trigonal Li4CaSi2S2 (space group P-3m1), neutral vacancy on the S sublattice by r²SCAN => change in net spin moment caused by a single vacancy 0.00 μ_B
rhombohedral Ba2ZrNbO6 (space group R-3), neutral vacancy on the Zr sublattice by r²SCAN => change in net spin moment caused by a single vacancy 0.00 μ_B
monoclinic Mg8Rh4BeB23 (space group Pm), neutral vacancy on the Mg sublattice by r²SCAN => change in net spin moment caused by a single vacancy 0.00 μ_B
Sr4GeTe2 (space group Pnma), neutral Te vacancy by r2SCAN+rVV10 => change in net spin moment caused by a single vacancy 0.00 μ_B
monoclinic Nb13Co11Ge12 (space group Pm), neutral vacancy on the Nb sublattice by r²SCAN => change in net spin moment caused by a single vacancy 0.05 μ_B
triclinic K5Li3BaMgNi2As4S4 (space group P-1), neutral vacancy on the S sublattice by r²SCAN => change in net spin moment caused by a single vacancy 0.00 μ_B
NaTlCu12Al16Th2O48 (space group F23), neutral O vacancy by r²SCAN => change in net spin moment caused by a single vacancy 0.00 μ_B
delafossite copper aluminum oxide (space group R-3m), neutral vacancy on the Cu sublattice by r²SCAN => change in net spin moment caused by a single vacancy 0.00 μ_B
MgVO2 (space group P2/m), neutral Mg vacancy by r²SCAN => change in net spin moment caused by a single vacancy 0.34 μ_B
monoclinic NaLa2FeO6 (space group P21/c), neutral vacancy on the O sublattice by r2SCAN+rVV10 => change in net spin moment caused by a single vacancy 1.79 μ_B
orthorhombic Hf3NiPt2 (space group Cmcm), neutral vacancy on the Ni sublattice by r²SCAN => change in net spin moment caused by a single vacancy 0.00 μ_B
tetragonal Ti6Ni17Ge4Si3 (space group I4/mmm), neutral vacancy on the Ni sublattice by r²SCAN => change in net spin moment caused by a single vacancy 0.00 μ_B
monoclinic CaSi7N10 (space group Pc), neutral vacancy on the N sublattice by r²SCAN => change in net spin moment caused by a single vacancy 1 μ_B
B9C3N8 (space group R-3m), neutral N vacancy by r²SCAN => change in net spin moment caused by a single vacancy 0.00 μ_B
monoclinic CaSnI4 (space group P2/m), neutral vacancy on the Sn sublattice by r²SCAN => change in net spin moment caused by a single vacancy 0.00 μ_B
VNiPd (space group Pmmn), neutral Ni vacancy by r²SCAN => change in net spin moment caused by a single vacancy 0.36 μ_B
X2-LSO, neutral vacancy on the O sublattice by r²SCAN => change in net spin moment caused by a single vacancy 0.00 μ_B
cubic GaAl3O6 (space group Ia-3), neutral vacancy on the O sublattice by r²SCAN => change in net spin moment caused by a single vacancy 0.00 μ_B
monoclinic Ba10As2Se7 (space group P21/c), neutral vacancy on the Se sublattice by r²SCAN => change in net spin moment caused by a single vacancy 0.03 μ_B
orthorhombic Sc5ZrN4 (space group F222), neutral vacancy on the N sublattice by r2SCAN+rVV10 => change in net spin moment caused by a single vacancy 0.00 μ_B
rhombohedral La6PdI8 (space group R-3), neutral vacancy on the I sublattice by r2SCAN+rVV10 => change in net spin moment caused by a single vacancy 1.86 μ_B
hexagonal Hf2GaN (space group P63/mmc), neutral vacancy on the N sublattice by r²SCAN => change in net spin moment caused by a single vacancy 0.00 μ_B
orthorhombic AlV2O2(BO3) (space group Pbam), neutral vacancy on the vanadium sublattice by r2SCAN+U => change in net spin moment caused by a single vacancy 1 μ_B
rhombohedral SrPbS2 (space group R-3m), neutral vacancy on the S sublattice by r2SCAN+rVV10 => change in net spin moment caused by a single vacancy 0.00 μ_B
monoclinic Ce2Hf5N9 (space group C2/m), neutral vacancy on the N sublattice by r²SCAN => change in net spin moment caused by a single vacancy 1.22 μ_B
rhombohedral Mo6ZnGa3N2 (space group R32), neutral vacancy on the N sublattice by r²SCAN => change in net spin moment caused by a single vacancy 0.00 μ_B
CaLaAsTe (space group R3m), neutral Te vacancy by r2SCAN+rVV10 => change in net spin moment caused by a single vacancy 1.01 μ_B
tetragonal Bi2HfO4S (space group P4/mmm), neutral vacancy on the Bi sublattice by r²SCAN (remark: unsure) => change in net spin moment caused by a single vacancy 0.00 μ_B
Hf5Zr15O37S (space group P1), neutral Zr vacancy by r2SCANh => change in net spin moment caused by a single vacancy 0.00 μ_B
hexagonal Mo3CrC4 (space group P-6m2), neutral vacancy on the C sublattice by r²SCAN => change in net spin moment caused by a single vacancy 1.36 μ_B
V12Al3C8 (space group P63/mcm), neutral C vacancy by r²SCAN => change in net spin moment caused by a single vacancy 0.00 μ_B
rhombohedral NaBa2SrCdAsS3 (space group R3m), neutral vacancy on the S sublattice by r²SCAN => change in net spin moment caused by a single vacancy 0.00 μ_B